First-principles data

## monoclinic LiLuZnWO6 (No. 4)
r²SCANh results
volume: 11 Å³/atom

## tetragonal SrCuC (No. 139)
DFT-r2SCAN results
volume: 20 Å³/atom

## tetragonal Nb4W5Bi (No. 83)
DFT-r2SCAN results
volume: 17 Å³/atom

## trigonal HfSnMoTe6 (No. 147), no spin
r²SCAN+rVV10 results
volume: 30 Å³/atom